First-principles data

According to DFT (r2SCAN), Nb (space group Im-3m) (in shear on (110) along [1-10], other stresses relaxed) (remark: past the first instability in r2SCAN) has a shortest Nb-Nb distance (among the unstrained crystal's neighbours, at the highest stress) of 2.78 Å and a longest Nb-Nb distance (among the unstrained crystal's neighbours, at the highest stress) of 3.66 Å.